First-principles data

When tellurium at the chlorine position (Te_Cl) (next to 1 Mn) in Fr2MnCl4 (I4/mmm, tetragonal) (1 out of 16) is calculated with r²SCAN+rVV10, the total spin magnetic moment of the cell is 1 μ_B and the max. atomic spin moment m_s is 4.549 μ_B.
When a neutral aluminum-site vacancy (V_Al) (site 3 of 4) in ordered Ga0.125Al0.875N (Fmm2, orthorhombic) (48-atom supercell) is calculated with r²SCAN+D4 (remark: doubtful: the moment doesn't fit the electron count, so bands are partly filled on this k-mesh), the total spin magnetic moment of the cell is 0.824 μ_B and the max. atomic spin moment m_s is 0.364 μ_B.
When lead at the indium position (Pb_In) (site 1 of 4) in ordered InSe0.75S0.25 (R3m, rhombohedral) (1 out of 16) is calculated with r²SCAN+rVV10 (remark: doubtful: the moment doesn't fit the electron count, so bands are partly filled on this k-mesh), the total spin magnetic moment of the cell is 0.742 μ_B and the max. atomic spin moment m_s is 0.112 μ_B.
When zirconium at the copper position (Zr_Cu) in chalcopyrite CuBSe2 (1 out of 8) is calculated with r²SCAN, the total spin magnetic moment of the cell is 1.072 μ_B and the max. atomic spin moment m_s is 0.630 μ_B.
When a neutral scandium-site vacancy (V_Sc) (site 3 of 4) in ordered Sc0.625Al0.375N (P4mm, tetragonal) (32-atom supercell) is calculated with PBEsol+SOC (remark: doubtful), the total spin magnetic moment of the cell is 0.122 μ_B, the max. atomic spin moment m_s is 0.084 μ_B and the maximum magnitude of the site-projected orbital moment is 0.000 μ_B.
When a neutral iodine-on-thallium antisite (I_Tl) in MoTlOI4 (P1, triclinic) (28-atom supercell) is calculated with rVV10 (remark: not the ground state), the total spin magnetic moment of the cell is 2 μ_B and the max. atomic spin moment m_s is 0.392 μ_B.
We ran GGA-PBEsol on Cl substituting for O (3-fold site) in a sheet of MnTeMoO6 (1 in 24) (remark: not the ground state) and found that its total spin magnetic moment of the cell is 21 μ_B and its max. atomic spin moment m_s is 4.218 μ_B.
When a neutral germanium-site vacancy (V_Ge) in half-Heusler NbIrGe (48-atom supercell) is calculated with GGA-PBEsol, the total spin magnetic moment of the cell is 1.997 μ_B and the max. atomic spin moment m_s is 0.125 μ_B.
We ran GGA-PBEsol on cadmium at the sodium position (Cd_Na) (site 2 of 2) in Na2YInI6 (R3, rhombohedral) (1 out of 6) and found that its total spin magnetic moment of the cell is 1 μ_B and its max. atomic spin moment m_s is 0.408 μ_B.
When N substituting for O (site 2 of 3) in BaCaHf2O6 (Imm2) (1 in 18) is calculated with r²SCAN+rVV10, the total spin magnetic moment of the cell is 1 μ_B and the max. atomic spin moment m_s is 0.700 μ_B.
We ran GGA-PBEsol on silicon at the nitrogen position (Si_N) (site 1 of 7) in Al8N7P (Cm, monoclinic) (1 out of 14) (remark: doubtful: the moment doesn't fit the electron count, so bands are partly filled on this k-mesh) and found that its total spin magnetic moment of the cell is 0.755 μ_B and its max. atomic spin moment m_s is 0.100 μ_B.
When a neutral In vacancy (site 2 of 2) in CaIn2PbBr6 (R3) (30-atom cell) is calculated with rVV10, the total spin magnetic moment of the cell is 1 μ_B and the max. atomic spin moment m_s is 0.324 μ_B.
When bismuth at the titanium position (Bi_Ti) (6-fold site) in LiScTi2O6 (R3, rhombohedral) (1 out of 8) is calculated with GGA-PBEsol, the total spin magnetic moment of the cell is 1 μ_B and the max. atomic spin moment m_s is 0.138 μ_B.
We ran r²SCAN+D3(BJ) on a neutral Se vacancy (site 3 of 3) in Hf2Zr2S5Se3 (Pm) (24-atom cell) (remark: doubtful: the moment doesn't fit the electron count, so bands are partly filled on this k-mesh) and found that its total spin magnetic moment of the cell is 1.578 μ_B and its max. atomic spin moment m_s is 0.264 μ_B.
We ran GGA-PBEsol on P substituting for S (site 3 of 4) in RbSbS2 (P-1) (1 in 16) and found that its total spin magnetic moment of the cell is 1 μ_B and its max. atomic spin moment m_s is 0.294 μ_B.
When zinc at the copper position (Zn_Cu) in AgCuF6 (R-3, rhombohedral) (1 out of 4) is calculated with GGA-PBEsol (remark: doubtful: two programs disagree under PBEsol), the total spin magnetic moment of the cell is 1 μ_B.
We ran DFT-LDA on tellurium at the bromine position (Te_Br) (4-fold site) in CsBr3 (Pnma, orthorhombic) (1 out of 24) and found that its total spin magnetic moment of the cell is 1 μ_B and its max. atomic spin moment m_s is 0.498 μ_B.
When chlorine at the oxygen position (Cl_O) (site 1 of 2) in Rb4RhO5 (I4, tetragonal) (1 out of 15) is calculated with N12, the total spin magnetic moment of the cell is 8 μ_B and the max. atomic spin moment m_s is 1.257 μ_B.
When F substituting for O (2-fold site) in CaGa2As2O7 (R32) (1 in 21) is calculated with r²SCAN+rVV10, the total spin magnetic moment of the cell is 1 μ_B and the max. atomic spin moment m_s is 0.043 μ_B.
When oxygen at the fluorine position (O_F) (site 4 of 4) in Sr4Zn3F14 (P-62m, hexagonal) (1 out of 28) is calculated with r²SCAN+rVV10, the total spin magnetic moment of the cell is 1 μ_B and the max. atomic spin moment m_s is 0.440 μ_B.
When a neutral Y-on-Hf antisite in MgY2HfO6 (R3) (40-atom cell) is calculated with r²SCAN+D3(BJ)-ATM, the total spin magnetic moment of the cell is 1 μ_B and the max. atomic spin moment m_s is 0.133 μ_B.
We ran mTASK on a neutral indium-site vacancy (V_In) (site 1 of 5) in In5AlNP5 (Cm, monoclinic) (24-atom supercell) (remark: doubtful: the moment doesn't fit the electron count, so bands are partly filled on this k-mesh) and found that its total spin magnetic moment of the cell is 2.666 μ_B and its max. atomic spin moment m_s is 0.712 μ_B.
When a neutral copper-on-arsenic antisite (Cu_As) in Mg2CuAs2O8 (P-1, triclinic) (26-atom supercell) is calculated with PBEsol+U+D3(BJ) (remark: doubtful), the total spin magnetic moment of the cell is 2 μ_B and the max. atomic spin moment m_s is 0.890 μ_B.
When manganese at the aluminum position (Mn_Al) in ScAlO3 perovskite (Pnma, orthorhombic) (1 out of 8) is calculated with r²SCAN+rVV10, the total spin magnetic moment of the cell is 4 μ_B and the max. atomic spin moment m_s is 3.363 μ_B.
We ran GGA-PBEsol on a neutral indium-site vacancy (V_In) (next to 3 P and 1 Sb) in In4P2AsSb (P3m1, trigonal) (32-atom supercell) (remark: doubtful: the moment doesn't fit the electron count, so bands are partly filled on this k-mesh) and found that its total spin magnetic moment of the cell is 0.667 μ_B and its max. atomic spin moment m_s is 0.084 μ_B.
We ran TASK on a neutral H interstitial in AcHgO6I (P312) (27-atom cell) and found that its total spin magnetic moment of the cell is 1 μ_B and its max. atomic spin moment m_s is 0.168 μ_B.
We ran GGA-PBEsol on tantalum at the silicon position (Ta_Si) (site 3 of 4) in HfSi2C3 (P3m1, trigonal) (1 out of 16) and found that its total spin magnetic moment of the cell is 1 μ_B.
When a neutral F interstitial in Hf2TiGeO8 (P2/m) (24-atom cell) is calculated with AM05, the total spin magnetic moment of the cell is 1 μ_B and the max. atomic spin moment m_s is 0.286 μ_B.
When indium at the tungsten position (In_W) (6-fold site) in a sheet of WSTe (1 out of 12) is calculated with HSE, the total spin magnetic moment of the cell is 1 μ_B and the max. atomic spin moment m_s is 0.328 μ_B.
We ran r²SCAN+D3(BJ)-ATM on In substituting for Ge in thortveitite-type Sc2Ge2O7 (C2/m) (1 in 6) and found that its total spin magnetic moment of the cell is 1 μ_B and its max. atomic spin moment m_s is 0.565 μ_B.
We ran r²SCAN on Pd substituting for Si in 2H-SiC (P63mc) (1 in 24) and found that its total spin magnetic moment of the cell is 2 μ_B and its max. atomic spin moment m_s is 0.445 μ_B.
We ran GGA-PBEsol on lead at the phosphorus position (Pb_P) (site 1 of 5) in BeP2 (C2/c, monoclinic) (1 out of 16) (remark: doubtful) and found that its total spin magnetic moment of the cell is 0.091 μ_B and its max. atomic spin moment m_s is 0.010 μ_B.